tetragonal CsAuBr3 perovskite (space group I4/mmm) / DFT-r2SCAN / high-frequency relative permittivity: 12.11
K₂Ca₃Si₃O₁₀ (space group P1̄) / DFT-r2SCAN / net spin moment: 0.00 μB per atom
CdZnGeSe4 (space group I-4) / r2SCAN+rVV10 / ΔH_f: -0.56 eV atom⁻¹
DyPaN₂ (space group R3̄m) / DFT-r2SCAN / atomic volume: 14.8 Å^3/atom